Simulation summary

| Compound | Symmetry | Functional | Result |
|---|---|---|---|
| CrMn2Co | P4/mmm | r2SCAN meta-GGA | chromium 3d density of states at the Fermi energy per eV per chromium atom 0.28; manganese 3d density of states at the Fermi energy per eV per manganese atom 0.14; cobalt 3d density of states at the Fermi energy per eV per cobalt atom 0.094 |
| Mg$_{3}$Pd$_{3}$AgZn$_{2}$ | P$\bar{6}$2m | r2SCAN meta-GGA | palladium 4d density of states at the Fermi energy per eV per palladium atom 0.16; silver 4d density of states at the Fermi energy per eV per silver atom 0.042; zinc 3d density of states at the Fermi energy per eV per zinc atom 0.005 |